Calculated properties

one-shot HSE06 on r²SCAN+rVV10 orbitals and geometries predicts that a slab model of the tetragonal Hf0.5Zr0.5O2 (100) surface (P42/nmc, free-standing, 8 cation layers) (indices based on a 3.6 × 3.6 × 5.2 Å unit cell, layered Hf/Zr ordering, 3 adsorbed NH3 per face, 37 Å² surface cell) (remark: not checked against measurements) has a surface energy (mean of both faces, relative to the crystal and free NH3 at 0 K) of 0.35 J/m2, an energy relative to the bulk monoclinic (P21/c) phase and free NH3 at 0 K of 226.3 meV per cation and an energy of the crystal that it was cut from relative to the bulk monoclinic (P21/c) phase of 125.5 meV per cation.

PBEsol on r²SCAN+rVV10 geometries gives a nonpolar o-phase (Pbcn) ZrO2 (011) film with 7 layers of metal ions and vacuum on both sides (indices defined for lattice constants 5.0, 5.6, 5.2 Å, nothing adsorbed) (remark: not checked against measurements; the Pbcn crystal isn't quite a minimum; it may have no barrier to the lower form; only metastable) a surface energy (mean of both faces) of 1.52 J/m2.